{"formula": "Ru(CH3C(CH2)CC(CH2)CH3) adsorbed on Ru(10-11)", "xc": "rev-vdW-DF2", "shortest Ru(adsorbate)–Ru(surface) bond length [angstrom]": 2.42, "shortest adsorbate-to-substrate C–Ru bond distance [angstrom]": 2.08, "shortest adsorbate-to-substrate H–Ru bond distance [angstrom]": 2.00, "intra-adsorbate Ru–C bond length [angstrom]": 2.41, "intra-adsorbate Ru–H bond length [angstrom]": 1.98, "longest C-H bond length in the adsorbate [angstrom]": 1.16}